DFT results

Compound; Theory; Remark; ΔG_ads (harmonic approximation, 200 °C, 10 Pa) [eV]; ΔG_ads (harmonic approximation, 300 °C, 10 Pa) [eV]; ΔG_ads (harmonic approximation, 400 °C, 10 Pa) [eV]
CH3C(CH3)NH adsorbed on the Mo(110) surface; rev-vdW-DF2; this method missed its lab check on binding energies; -0.75; -0.46; -0.18